Calculated properties

La<sub>4</sub>SiPSe<sub>2</sub> in P2/m; r2SCAN+rVV10; band centre from the Fermi level (filled shells, P 3p): -2.44 eV; electrons per atom (filled shells, Se 4p): 4.5; band centre from the Fermi level (filled shells, Se 4p): -3.93 eV
ordered La<sub>3</sub>BiTe<sub>0.5</sub>Se<sub>1.5</sub> in C2/m; r2SCAN+rVV10; band centre from the Fermi level (filled shells, Se 4p): -4.43 eV
HfTa<sub>2</sub>AlC<sub>2</sub> in P6<sub>3</sub>/mmc; r2SCAN; band centre from the Fermi level (filled shells, C 2p): -4.34 eV
NiUS<sub>3</sub> in Pnma; r2SCAN; band centre from the Fermi level (filled shells, S 3p): -3.71 eV
LaEuPd<sub>2</sub>As<sub>2</sub> in P-3m1; r2SCAN; band centre from the Fermi level (filled shells, Eu 4f): -0.33 eV; electrons per atom (filled shells, Pd 4d): 9.3; band centre from the Fermi level (filled shells, Pd 4d): -3.05 eV; electrons per atom (filled shells, As 4s): 1.5; band centre from the Fermi level (filled shells, As 4s): -10.96 eV; electrons per atom (filled shells, As 4p): 3.8
La6SnBi2Te3 in C2/m; r2SCAN+rVV10; band centre from the Fermi level (filled shells, Te 5s): -12.02 eV; electrons per atom (filled shells, Te 5p): 4.4; band centre from the Fermi level (filled shells, Te 5p): -3.80 eV
PrDyYb<sub>2</sub>S<sub>6</sub> in P2<sub>1</sub>/m; r2SCAN+rVV10; band centre from the Fermi level (filled shells, S 3p): -1.99 eV
BaYPd<sub>2</sub>P<sub>2</sub> in P-3m1; r2SCAN; band centre from the Fermi level (filled shells, P 3p): -2.97 eV